DFT results

Q: What does DFT (r2SCAN) give for the (100) surface of Ag3PO4 [P-43n] (ending in half a plane of Ag over 2 O)?
A: The mean in-plane tensile surface stress is 1.8 N/m.

Task: estimate the hybrid DFT (HSE06) result for the point defect Cl_C in 4H-SiC (2b site (1/3, 2/3, 0.44)).
Answer: 300 K emission peak width (FWHM) for capture of a VBM hole by the +2 charge state 0.45 eV

Task: estimate the r2SCAN+rVV10 result for the (0001) surface of KZnSb [P63/mmc] (ending in half a plane of K over ZnSb, from the bulk band edges) (remark: The ionisation energy lies outside the usual range, so it may be wrong).
Answer: EA 0.38 eV

Q: What does DFT (r2SCAN) give for one silver and one gold atom with their lattice sites swapped in AuAg6 [R-3m] (charge: 0)?
A: The ΔE for site exchange of a nearby atom pair is 0.01 eV.

Q: What does hybrid DFT (HSE06) give for a (101)-oriented AlInCu2Te4 surface [I-4] (Te-terminated, with In beneath, from the bulk band edges)?
A: The EA is 3.72 eV.

Q: What does hybrid DFT (HSE06) give for N on O's site next to N on O's site in monoclinic ZrO2 [P21/c] (remark: N_O–N_O(+6) may not be converged)?
A: The metastable transition level (+6/+5) above Ev is 1.67 eV and the metastable transition level (+6/+5) below Ec is 3.54 eV.

Task: estimate the r2SCAN+rVV10 on a learned potential's paths result for Bi migration by the vacancy mechanism in rhombohedral Bi [R-3m] (path: the easiest that leads in all three directions).
Answer: energy barrier for 3D migration 0.77 eV

Task: estimate the DFT (r2SCAN) result for a (001)-oriented IrPr2NaO6 surface [P2_1/c] (terminated by 1.5 O (out of 2 O), with NaIr beneath, from the bulk band edges) (remark: 4f levels left out).
Answer: EA 4.27 eV